Calculated properties

According to DFT (PBEsol), migration of Al along a Σ3 [1-10](111) symmetric tilt grain boundary in fcc-Rh (remark: the same calculation in r2SCAN missed its lab check) has a vacancy-mediated migration barrier of substitutional Al on Rh sites along [1-10], as an Al–vacancy pair of 1.85 eV and a vacancy-mediated migration barrier of substitutional Al on Rh sites along [11-2], as an Al–vacancy pair of 1.85 eV.
At the RPBE on r2SCAN geometries level, Co_{i} diffusion in iridium monosilicide in Pnma, No. 62 (lattice parameters b < a < c) (remark: not checked against measurements) shows an E_m along [010] of 2.12 eV, a barrier to migration parallel to the (100) plane of 2.50 eV, a barrier to long-range 3D migration of 2.50 eV and a solution energy at the highest saddle point, relative to bulk Co of 2.98 eV.
At the DD-PBE0 on HSE06 geometries level, Mo_{Si} in 4H-carborundum (4H polytype, charge -1, spin 3/2, on the quasi-cubic site of Si, about Cs symmetry, nucleus: Si with 4 C at 1.85 to 1.92 Å, 3.12 Å from the atom with the most spin) shows a spin density integrated over the atom's Voronoi cell of 0.055 electrons.
At the DFT (PBEsol) level, the band of the bend of OH bonded to two Al (mixed with the bend of CH bonded to two C; the 4th highest in wavenumber of 4 such; one mode per cell) at the reacting site after the step O-H* + Hf(MeCp)2Me(OMe) → O-Hf(MeCp)2(OMe)* + CH4 on hydroxylated α-Al2O3(0001), with 15.3 bridging OH per nm² (1.4 nm² cell) (remark: not checked against measurements; the product may have lower forms; less sure, as it couples to atoms that were held; rough, from few k-points) shows an IR intensity per cell summed over both in-plane directions of 49 km/mol.
At the B3LYP-D4/C-PCM level, the first intermediate in the aqueous cleavage of the Si-H bond of Si(OSiH3)2(SiH3)-H (a cluster model of silicon's native oxide) by OH⁻ with N(CH3)4⁺ (3 further explicit waters, etchant at 1 mol/L, its parts already together, associative path; at this point: adduct) shows a Si(central)–H(leaving) bond length of 1.495 Å.
At the DFT (r2SCAN) level, AlN:Mg,Sn (16.7 and 16.7 cat%, respectively), layered hexagonal structure with the layers fixed flat (zero pressure, one Al32Mg8Sn8N48 SQS) (remark: not checked against measurements) shows an a-axis lattice constant of 3.400 Å and a c of 4.333 Å.
According to transition-state theory with Eckart tunneling on PBE0-D3(BJ)//ωB97X-D3(BJ), the gas-phase oxidative addition WCp2 + GeH4 → WH(GeH3)Cp2 (remark: the same calculation in ωB97M-V missed its lab check on rates; spin-contaminated; needs a change of spin, so may be far slower; another path, which needs no crossing of spins, may set the rate; may be far slower at low pressure; strong spin-orbit coupling is left out) has a common logarithm of the limiting high-pressure second-order rate constant in cm³/(molecule·s) at 100 °C via the singlet pathway of -15.8, a common logarithm of the limiting high-pressure second-order rate constant in cm³/(molecule·s) at 200 °C via the singlet pathway of -15.1, a common logarithm of the limiting high-pressure second-order rate constant in cm³/(molecule·s) at 300 °C via the singlet pathway of -14.6 and a common logarithm of the limiting high-pressure second-order rate constant in cm³/(molecule·s) at 400 °C via the singlet pathway of -14.3.
At the r2SCAN+rVV10 level, monoclinic HfO2, space group P21/c, doped with barium (6.25% of cation sites) and containing 3.12% compensating oxygen vacancies (ε_xx = ε_yy = +2% referred to the polar phase's (111) plane, this phase's own lowest-energy orientation, one SQS realization, Hf30Ba2O62) (remark: the monoclinic phase is strongly distorted) shows a volumetric mass density of 9.555 g/cm3 and an effective polar phonon frequency ω_eff of 256 1/cm.